DFT results

Q: What does DFT-r2SCAN give for TiAg2Ga [P6_3/mmc]?
A: The formation energy is 0.07 eV/atom.

Task: estimate the DFT-HSE06 result for HfPd2Al [P6_3/mmc] (remark: doubtful: it includes the strain energy of another functional's geometry).
Answer: formation energy -0.98 eV/atom

Q: What does PET-OMAD-S (machine-learned potential) give for Ag2CdSiSTe3 [Cm]?
A: The formation energy is -0.18 eV/atom.

Q: What does DFT-HSE06 give for Ca2AgGa [P4/mmm]?
A: The formation energy is -0.33 eV/atom.

Task: estimate the DFT-HSE06 result for NbVN [P4/nmm].
Answer: formation energy -0.99 eV/atom

Task: estimate the AM05 result for BaLaSi2Ge2 [P-3m1] (remark: doubtful: it includes the strain energy of another functional's geometry).
Answer: formation energy -0.55 eV/atom

Q: What does GAM give for PdTeI2 [P2_1/m] (remark: doubtful: it includes the strain energy of another functional's geometry)?
A: The formation energy is -0.19 eV/atom.

Task: estimate the SevenNet-l3i5 (machine-learned potential) result for BaNaN [I4mm].
Answer: formation energy 0.33 eV/atom

Q: What does DFT (LDA) give for Ti6IrSb [Pm-3]?
A: The formation energy is -0.54 eV/atom.

Q: What does r2SCAN+D3(BJ) give for Ca2AlBiO6 [I4/m]?
A: The formation energy is -2.52 eV/atom.

Q: What does DFT-HSE06 give for InAl6P4Sb3 [Cm]?
A: The formation energy is -0.44 eV/atom.

Q: What does DFT-r2SCAN give for W3NbC2N2 [Pmm2]?
A: The formation energy is -0.42 eV/atom.